[HSE06@PBE] GaAlAsSb (R3m, rhombohedral), ε_[0001] = +1%, uniaxial: calculated direct gap E_g,dir = 1.001 eV
[HSEsol] Ba2TiPbO6 (Amm2, orthorhombic): calculated direct gap E_g,dir = 2.323 eV